DFT results

Q: What does BLYP give for Ti6Nb2MoNi3 (space group Cmmm) (remark: doubtful: it includes the strain energy of another functional's geometry)?
A: The mixing energy relative to Ti<sub>2</sub>NbNi and Ti<sub>2</sub>MoNi in the P4/mmm structure is 5.635 meV/atom.